First-principles data

Ge3N4, (0001) film, about 8 Å thick, with As for the outermost N by DFT (PBE) → ionization energy 5.51 eV
CuPt-ordered GaAlAs2(11-20) surface, 12.1 Å film by DFT (PBEsol) → ionization energy 5.15 eV